Simulation summary

Task: estimate the r2SCAN meta-GGA result for a primary knock-on silicon atom in Si (Fd-3m, no. 227) (E_PKA = 14.3 eV, one run, T = 0 K, 144 atoms, CN = 4 (Si), initial velocity along [0.77 -1 0.16], 43° off the PKA→bonded neighbor vector, impact parameter b = 0.7 Å to Si 3.8 Å ahead) (remark: not checked against measurements).
Answer: potential energy over the perfect crystal's (at the trajectory's highest frame) 12.21 eV